SnO (tin monoxide), free-standing 2D crystal / MS2 / VBM depth below vacuum 5.76 eV
SSeSi, free-standing 2D crystal, on the lattice of GeSSe / HSEsol (remark: doubtful) / VBM depth below vacuum 7.04 eV
In2TeSe, sheet / PBEsol+D3(BJ) (remark: doubtful) / VBM depth below vacuum 5.63 eV
ordered Ga₀.₅Al₀.₅Te, free-standing 2D crystal / PBE+D3(BJ) (remark: doubtful) / VBM depth below vacuum 5.43 eV
RuNiCl6, sheet, +1% biaxial strain in its plane / RPBE / VBM depth below vacuum 6.21 eV
ordered Hf₀.₅Zr₀.₅S₂, free-standing 2D crystal / DFT-r2SCAN / VBM depth below vacuum 6.76 eV
BrGaS, free-standing 2D crystal / DFT-HSE06 / VBM depth below vacuum 6.92 eV
S₂Se₂TiZr, free-standing 2D crystal, +0.5% uniaxial strain along a shortest lattice vector / DFT-PBE / VBM depth below vacuum 5.52 eV
SnO2, sheet / PBE+D3(BJ) / VBM depth below vacuum 8.36 eV
GeS₄Sb₂, free-standing 2D crystal / DFT (LDA) (remark: doubtful) / VBM depth below vacuum 5.23 eV
HgSeSnTe, free-standing 2D crystal / DFT-r2SCAN (remark: doubtful) / VBM depth below vacuum 4.73 eV
PbSeO₃ (lead selenite), free-standing 2D crystal, +3% biaxial strain in its plane / r2SCAN+SOC / VBM depth below vacuum 6.28 eV
MnBi2S4, sheet / DFT-HSE06 / VBM depth below vacuum 6.38 eV
SnPtSe4, sheet / DFT-PBEsol / VBM depth below vacuum 5.53 eV
WMoTe4, sheet, +1.5% uniaxial strain in its plane, at right angles to a shortest lattice vector / HSE06@PBE / VBM depth below vacuum 4.89 eV
BiSbSe₃, free-standing 2D crystal / DFT-PBEsol / VBM depth below vacuum 5.78 eV
Bi₂S₃ (bismuth sulfide), free-standing 2D crystal, +3% uniaxial strain along a shortest lattice vector / DFT-PBE / VBM depth below vacuum 6.45 eV
SSeSn, free-standing 2D crystal / vdW-DF-C09 (remark: doubtful) / VBM depth below vacuum 6.13 eV
As₂Se₃ (arsenic triselenide), free-standing 2D crystal / DFT-PBE / VBM depth below vacuum 5.39 eV
MoS₂ (molybdenum disulfide), free-standing 2D crystal, +0.8% uniaxial strain in its plane, at right angles to a shortest lattice vector / DFT-PBEsol / VBM depth below vacuum 5.95 eV
WS₂ (tungsten disulfide), free-standing 2D crystal / DFT-PBEsol / VBM depth below vacuum 5.73 eV
GeInSbTe₄, free-standing 2D crystal, on the lattice of GeBiSbTe4 / DFT (LDA) (remark: doubtful) / VBM depth below vacuum 5.50 eV
MoTe2, sheet / DFT-PBE / VBM depth below vacuum 4.75 eV
ordered InSe₀.₅S₀.₅, free-standing 2D crystal, +1.2% biaxial strain in its plane / r2SCAN+D4 (remark: doubtful) / VBM depth below vacuum 6.47 eV